A (100) slab of In10Sn4Bi (I4/m, No. 87) (d_slab = 11.2 Å) was studied in HSE06 hybrid DFT (remark: doubtful), where its DOS within ~0.2 eV of EF equals 0.256 states/eV per atom. Within v2-sregTM, Mo4Ni3 (Cmmm, No. 65) (remark: doubtful: the cells may be in different spin or electronic states, so their differences needn't come from the stated change) is found to have a DOS within ~0.4 eV of EF of 1.134 states/eV per atom. Ca_La in orthorhombic lanthanum gallium oxide (Pnma, No. 62) (on 1 of 8 sublattice sites) was studied in r2SCAN meta-GGA, where its substitution energy E_sub equals 4.0 eV. Pb_Sn (site 2 of 3) in La4GaSn3 (Pmm2, No. 25) (on 1 of 12 sublattice sites) was studied in HSE06 hybrid DFT, where its DOS within ~0.4 eV of EF equals 0.657 states/eV per atom. Zn_Al (5-fold site) in La2Ag2Al3 (C2/m, No. 12) (on 1 of 12 sublattice sites) was studied in r2SCAN meta-GGA, where its substitution energy E_sub equals 0.2 eV. A (11-20) slab of Ti2Ir3Sn2 (R3m, No. 160) (d_slab = 8.8 Å) was studied in HSE06 hybrid DFT, where its electron work function equals 4.3 eV. Neutral V_Nb (14-fold site) in Nb5B2As (Fmmm, No. 69) (32-atom simulation cell) was studied in r2SCAN meta-GGA, where its average nearest-neighbor outward relaxation at the defect site equals -0.033 Å and its largest atomic shift in the host crystal equals 0.101 Å. A (010) slab of Cu2ZnSiSSe3 (Cm, No. 8) (d_slab = 15.4 Å) was studied in HSE06 hybrid DFT, where its ionization potential (IP) equals 6.0 eV.